First-principles data

At the r²SCAN+rVV10 level, Ti2SbTe2 (space group P63/mmc) shows a shear modulus of 23 GPa and an elastic modulus (E) of 59 GPa. At the r2SCAN meta-GGA level, HoO2Rb (space group R-3m) shows a shear modulus of 54 GPa and an elastic modulus (E) of 136 GPa. At the r²SCAN+rVV10 level, Ga3SSe2 (space group Cmcm) shows a shear modulus of 20 GPa and an elastic modulus (E) of 51 GPa. According to r2SCAN meta-GGA, B4O12Th3 (space group I-43d) has a shear modulus of 40 GPa and an elastic modulus (E) of 105 GPa. At the r2SCAN meta-GGA level, NbCoGa5 (space group P4/mmm) shows a shear modulus of 55.6 GPa and an elastic modulus (E) of 147 GPa. At the r2SCAN meta-GGA level, AgCdO4V (space group Pnma) shows a shear modulus of 32 GPa and an elastic modulus (E) of 86 GPa. According to r2SCAN meta-GGA, In5IrSm3 (space group P-62m) has a shear modulus of 36 GPa and an elastic modulus (E) of 89 GPa. According to r2SCAN meta-GGA, CoNiO2 (space group R-3m) has a shear modulus of 83 GPa and an elastic modulus (E) of 220 GPa. According to r2SCAN meta-GGA, Hg3Au2Ir3Te6 (space group Cmcm) has a shear modulus of 27 GPa and an elastic modulus (E) of 73 GPa. At the r2SCAN meta-GGA level, MnCo2Si2 (space group P-3m1) shows a shear modulus of 88 GPa and an elastic modulus (E) of 228 GPa. At the r²SCAN+U level, Mg4NiO5 (space group Ama2) shows a shear modulus of 84 GPa and an elastic modulus (E) of 215 GPa. According to r2SCAN meta-GGA, PdAu17In36 (space group P4/mmm) has a shear modulus of 23 GPa and an elastic modulus (E) of 62 GPa. According to r2SCAN meta-GGA, C4NTi5 (space group R-3m) has a shear modulus of 206 GPa and an elastic modulus (E) of 492 GPa. At the r2SCAN meta-GGA level, Pt4AlGe2Si (space group P21) shows a shear modulus of 72 GPa and an elastic modulus (E) of 190 GPa. At the r²SCAN+rVV10 level, BiLi7S2 (space group I4/mmm) shows a shear modulus of 31 GPa and an elastic modulus (E) of 73 GPa. According to r²SCAN+U, LaVO3 (space group Pnma) has a shear modulus of 87 GPa and an elastic modulus (E) of 224 GPa.